{"formula": "clean β-Si3N4(0001) surface", "case": "In atom (bonded to 3 N of the surface) of reacted InMe3 (split into In (on N) and 3 × CH3 (on Si)), at a coverage of 0.67/nm²", "xc": "r²SCAN+rVV10", "remark": "the surface is metastable, as it has a lower form; other products may be lower", "adsorbate–substrate bond distance d(In–N) [angstrom]": 2.15, "z − z(top heavy atom of the adsorbate-free surface) [angstrom]": -0.3}